Calculated properties

1. B1 Ni1 Ta1 (space group Pnma, No. 62): r2SCAN colour CIELAB (L*) 78, colour CIELAB (a*) -1, colour CIELAB (b*) 6, colour CIELAB (C*) 6
2. Bi1 Rh1 Sr1 (space group P21/c, No. 14): r²SCAN+rVV10 colour CIELAB (L*) 74, colour CIELAB (a*) 1, colour CIELAB (b*) 5, colour CIELAB (C*) 5
3. Al2 Sn1 Zn2 (space group I4/mmm, No. 139): r2SCAN colour CIELAB (L*) 93, colour CIELAB (a*) 0.00, colour CIELAB (b*) 0.00, colour CIELAB (C*) 1
4. Al1 Y1 (space group Cmcm, No. 63): r2SCAN colour CIELAB (L*) 72, colour CIELAB (a*) 2, colour CIELAB (b*) 3, colour CIELAB (C*) 4
5. Mg2 Rh1 (space group I4/mmm, No. 139): r2SCAN colour CIELAB (L*) 80, colour CIELAB (a*) -1, colour CIELAB (b*) 16, colour CIELAB (C*) 16
6. Hf6ZnSn2 (space group P-62m): r2SCAN colour CIELAB (L*) 78, colour CIELAB (a*) -3, colour CIELAB (b*) 8, colour CIELAB (C*) 9
7. Ca2 Cu1 Pd2 (space group Fdd2, No. 43): r2SCAN colour CIELAB (L*) 74, colour CIELAB (a*) 0.00, colour CIELAB (b*) 2, colour CIELAB (C*) 2
8. SrPt5Ga3 (space group Cmcm): r2SCAN colour CIELAB (L*) 79, colour CIELAB (a*) 0.00, colour CIELAB (b*) 3, colour CIELAB (C*) 3
9. shandite-type Ni3In2S2: r2SCAN colour CIELAB (L*) 71, colour CIELAB (a*) -2, colour CIELAB (b*) 4, colour CIELAB (C*) 4
10. Nb1 V2 W3 (space group C2/m, No. 12): r2SCAN colour CIELAB (L*) 80, colour CIELAB (a*) 1, colour CIELAB (b*) 1, colour CIELAB (C*) 2
11. Au1 Si2 Sr1 (space group P21/m, No. 11): r2SCAN colour CIELAB (L*) 74, colour CIELAB (a*) 3, colour CIELAB (b*) 1, colour CIELAB (C*) 4
12. Pt1 Ta2 Te6 (space group C2/m, No. 12): r²SCAN+rVV10 colour CIELAB (L*) 69, colour CIELAB (a*) 1, colour CIELAB (b*) 1, colour CIELAB (C*) 2
13. Bi2 Pt1 (space group Pnnm, No. 58): r²SCAN+rVV10 colour CIELAB (L*) 83, colour CIELAB (a*) 0.00, colour CIELAB (b*) -2, colour CIELAB (C*) 2
14. As3 Ga1 Pd4 Sr2 (space group P-4m2, No. 115): r2SCAN colour CIELAB (L*) 80, colour CIELAB (a*) -6, colour CIELAB (b*) 27, colour CIELAB (C*) 27
15. Co4 Ir2 Ni1 Rh1 (space group P4/mmm, No. 123): r2SCAN colour CIELAB (L*) 84, colour CIELAB (a*) 2, colour CIELAB (b*) 2, colour CIELAB (C*) 2
16. Cu2 V1 (space group P6/mmm, No. 191): r2SCAN colour CIELAB (L*) 82, colour CIELAB (a*) 3, colour CIELAB (b*) -2, colour CIELAB (C*) 4
17. rutile PdO2: r2SCAN colour CIELAB (L*) 64, colour CIELAB (a*) -7, colour CIELAB (b*) -7, colour CIELAB (C*) 10
18. Eu4 Ir1 (space group I41/amd, No. 141): r2SCAN colour CIELAB (L*) 73, colour CIELAB (a*) 3, colour CIELAB (b*) 0.00, colour CIELAB (C*) 3
19. C1 Nb1 Ta1 (space group C2/m, No. 12): r2SCAN colour CIELAB (L*) 76, colour CIELAB (a*) 1, colour CIELAB (b*) 2, colour CIELAB (C*) 2
20. W2AlSi3 (space group P4mm): r2SCAN colour CIELAB (L*) 70, colour CIELAB (a*) -1, colour CIELAB (b*) -3, colour CIELAB (C*) 3
21. VWMo (space group Amm2): r2SCAN colour CIELAB (L*) 80, colour CIELAB (a*) 0.00, colour CIELAB (b*) 1, colour CIELAB (C*) 1
22. Cu1 O1 P1 Th1 (space group P4/nmm, No. 129): r2SCAN colour CIELAB (L*) 71, colour CIELAB (a*) 0.00, colour CIELAB (b*) -2, colour CIELAB (C*) 2
23. As1 Hg1 Sb1 (space group P3m1, No. 156): r²SCAN+rVV10 colour CIELAB (L*) 86, colour CIELAB (a*) -3, colour CIELAB (b*) -1, colour CIELAB (C*) 3
24. Pd1 Sb1 Tb1 (space group P63/mmc, No. 194): r2SCAN colour CIELAB (L*) 76, colour CIELAB (a*) -2, colour CIELAB (b*) 10, colour CIELAB (C*) 10
25. Mn1 Ta2 V1 (space group P4/mmm, No. 123): r2SCAN colour CIELAB (L*) 78, colour CIELAB (a*) 0.00, colour CIELAB (b*) -1, colour CIELAB (C*) 1
26. Ni1 P1 Sr1 (space group P213, No. 198): r2SCAN colour CIELAB (L*) 70, colour CIELAB (a*) 0.00, colour CIELAB (b*) -2, colour CIELAB (C*) 2
27. Au1 Fe1 Y2 (space group P4/mmm, No. 123): r2SCAN colour CIELAB (L*) 72, colour CIELAB (a*) 2, colour CIELAB (b*) 7, colour CIELAB (C*) 7
28. Au15 Ba2 Pd2 (space group R-3m, No. 166): r2SCAN colour CIELAB (L*) 80, colour CIELAB (a*) 1, colour CIELAB (b*) 9, colour CIELAB (C*) 9
29. Nb2VRu9 (space group P4/mmm): r2SCAN colour CIELAB (L*) 85, colour CIELAB (a*) 0.00, colour CIELAB (b*) -3, colour CIELAB (C*) 3
30. Au1 N1 Zr3 (space group Cmcm, No. 63): r2SCAN colour CIELAB (L*) 79, colour CIELAB (a*) -4, colour CIELAB (b*) 8, colour CIELAB (C*) 9
31. FeCo2Ni (space group I-4m2): r2SCAN colour CIELAB (L*) 83, colour CIELAB (a*) 2, colour CIELAB (b*) 3, colour CIELAB (C*) 4
32. CaMgGa4 (space group P-6m2): r2SCAN colour CIELAB (L*) 86, colour CIELAB (a*) -3, colour CIELAB (b*) 0.00, colour CIELAB (C*) 3